Computed values

| crystal | space group | system | method | remark | result |
|---|---|---|---|---|---|
| a-InGaZnO (In:Ga:Zn = 1:3:6) | - | O atom (of those within 4 Å) whose 1s level changes most at an O vacancy holding two H (charge 0) | r2SCAN ΔSCF | not checked against measurements; a learned potential made the glass; some sites include a lasting rearrangement of the glass | avg. ΔBE(O 1s) (8 sites, vs. mean O BE of the defect-free film) 0.13 eV; lowest of 8 site-resolved oxygen 1s binding-energy shifts, with the oxygen mean in the defect-free film taken as zero -0.58 eV; XPS binding-energy shift of O 1s from the oxygen average in the defect-free film (highest value among 8 sites) 0.64 eV; intersite spread in the chemical shift of the O 1s photoelectron binding energy (1σ, 8 sites) 0.42 eV |
| alpha-cristobalite SiO₂ (101) surface carrying 4.9 × 10¹⁴ single silanols/cm² | - | band of the Si-O stretch of O bonded to Hf and Si (mixed with the Si-O stretch of OH bonded to Si; one mode per cell) at the reacting site after the step O-Hf(OMe)3* → O-HfH(OMe)2* + H2C=O (earlier: Hf(OMe)4 monomer binds at O-H and loses OMe as MeOH), simulation cell of 1.6 nm² | PBEsol | not checked against measurements; another conformer than in r2SCAN+rVV10; the product may have lower forms; rough, from few k-points | integrated IR absorption intensity per cell, summed over both in-plane polarisations 220 km/mol |
| the aqueous oxidation of the Si-H bond of Si(OSiH3)2(SiH3)-H (a cluster model of silicon's native oxide) by ClO⁻ | - | 3 further explicit waters, etchant at 1 mol/L, multistep oxidation | ωB97M-V/C-PCM//B3LYP-D4 | this method missed its lab check | ΔG of the reactant complex vs. separated reactants (25 °C) 32.0 kJ mol⁻¹; G_rel of the intermediate (adduct, 25 °C, separated reactants as reference) 14.7 kJ mol⁻¹; free energy of the second transition state with respect to the isolated reactants, H–O bond making, Si–H bond breaking and O–Cl bond breaking, 25 °C 65.5 kJ mol⁻¹; Gibbs free energy of the product complex relative to the separated reactants at 25 °C -412.3 kJ mol⁻¹ |
| a-GaZnO (Ga:Zn = 2:1) | - | Ga atom (bonded to 4 O; 2.96 Å from the defect) at interstitial H (charge -1; as a hydroxyl; nearest metals Ga at 2.5 Å, Zn at 2.6 Å, Ga at 2.7 Å, Zn at 2.7 Å and Zn at 2.9 Å) | LAK on r2SCAN geometries | such values missed their lab check; a learned potential made the glass; metals trap two of the electrons; includes a lasting rearrangement of the glass | C_Q(⁷¹Ga) 21.0 MHz |
| NH₂/H-terminated GaN(10-10) (NH₂ on every top Ga, H on every top N) with 2.0 NH₂ nm⁻² exchanged for Cl | - | cell area 0.99 nm² | r2SCAN+rVV10 | - | broken back-bond count per simulation cell 0 |
| [AsO₃(C₆H₅O₂)]²⁻ dissolved in water | - | tetrahedral, singlet, ligand bound by 1 phenolic O, protonated at phenolic O; ligand, in any protonation state: catecholate | B3LYP-D4/C-PCM with no outer waters | - | bond length r(O-H) at the H bearing the most positive charge 1.020 angstrom; zero-point energy correction 279.5 kJ mol⁻¹; arsenic coordination number (CN) 4 |
| P42/nmc tetragonal HfO₂ containing 12.5% aluminum and 6.25% molybdenum on the metal sites | - | no applied stress, one SQS realization with cell contents Hf₂₆Al₄Mo₂O₆₄ | HSE06 on r2SCAN+rVV10 geometries | not checked against measurements; the tetragonal cell is distorted, and is tetragonal only on average | calculated electronic band gap (counting any defect levels) 3.5 eV |
| near-interface V_P-F defect in a pseudomorphic In₀.₅Ga₀.₅As/InP(001) heterostructure | - | 2.3 Å deep in InP, measured from interface 1 | HSE06 | one site in one model; its depth differs with its charge | total spin magnetic moment (q = -2) 0.00 μB; shortest interatomic distance from the F atom to a bonded neighbour, In, charge state -2 2.076 angstrom; partial charge of the fluorine atom from intrinsic atomic orbitals, charge state -2 -0.57 e |
| H₂O₂(ad) on an Ir(111) slab preloaded with 3.1 acac ligands per nm² | - | 1.61 nm² cell, acac: acetylacetonate | RPBE//rev-vdW-DF2 | the same calculation in rev-vdW-DF2 missed its lab check on clean surfaces; the layer has a lower arrangement that the search missed; the search may have missed a lower arrangement of the layer | E_ads (negative if bound) 0.05 eV |
| monoclinic (P21/c) ZrO2 with La on 6.25% of the cation sites and compensating vacancies on 1.56% of the O sites | - | clamped to the polar phase's (001) plane at +3% biaxial strain, in its own lowest orientation, one quasi-random Zr30La2O63 cell | LDA | not checked against measurements | relative energy with respect to the ferroelectric Pca2_1 film -73.5 meV per formula unit |
| extra iridium atom in a bond-switched, ordinary-density glassy SiO₂ model | - | total cell charge +1, mean over cells of the lowest-energy site | r²SCAN | this method missed its lab check; the glass is a bond-switching model | nearest-neighbor distance of Ir 1.95 angstrom |
| a-GaZnO (Ga:Zn = 5:1) | - | O atom (bonded to 3 Ga; 3.88 Å from the defect) at an O vacancy (charge +2; the missing O was bonded to 3 Ga; nearest metals Ga at 2.3 Å, Ga at 2.3 Å, Ga at 2.9 Å, Ga at 3.0 Å and Zn at 3.3 Å) | r²SCAN | such values missed their lab check; a learned potential made the glass; includes a lasting rearrangement of the glass | ¹⁷O quadrupole coupling C_Q (eQV_zz/h) 4.56 MHz; EFG asymmetry parameter η 0.74 |
| reaction of the ZrO₂ model cluster Zr(OH)₃-OZr(OH)₃ with two molecules of HF in water that breaks the Zr–O bond | - | 3 more waters included explicitly, 1 mol dm⁻³ etchant with its components already associated, metal first takes up the new ligand | ωB97M-V/C-PCM//B3LYP-D4 | this method missed its lab check; the vibrations don't confirm a saddle; includes the metal's uptake of water; the metal may hold too few waters; forms with a further bridge, which can be much lower, were left out | ΔG‡(TS2, H transfer) measured from the separated reactants at 25 °C -149.1 kJ mol⁻¹ |
| Cu on the Ni site at the coincidence interface between NiAl(110) and Si-terminated 3C-SiC(111) | - | Γ = 1/1.16 atoms/nm², 10:14 interface supercell, twisted by 10.9°, SiC lattice strained 1.4% and -0.6% | r²SCAN | this method missed its lab check; an idealized interface, with no sites tried inside the SiC | effect of solute on work of separation, per solute atom, Rice-Wang (positive = cohesion-enhancing, negative = embrittling), NiAl-side fracture surface carrying the solute -0.14 eV; change in work of separation per unit area, solute on the NiAl fracture surface -0.02 J/m^2 |
| zinc-blende CdTe | F-43m | Ag–H complex (Ag_{Cd}–Hᵢ), charge 0, C3v symmetry, local vibrational mode: the highest of 2, mainly a stretch of Te-H | RPBE at r2SCAN's lattice | - | ω_harm (64-site cell, 1 k-point) 1727 cm-1 |
| interstitial Mg in amorphous Ta₄N₅ | - | relaxed from the largest voids, site-averaged | PBEsol on r2SCAN geometries | the same calculation in r2SCAN missed its lab check; a learned potential made the glass; the glass settled further at some sites; an estimate, as the glass settled further at some sites; other atoms move most in some hops; single hops understate the barrier to diffusion | solution energy at the easiest hop's saddle against bulk Mg 0.82 eV |